We ran CCSD(T)//ωB97X-D3(BJ) on the gas-phase dissociative ionization e⁻ + AcOEt → CH3CH2OCO⁺ + CH3 + 2 e⁻ (parent molecule: ethyl acetate) and found that its thermodynamic threshold (T = 0 K) is 11.00 eV.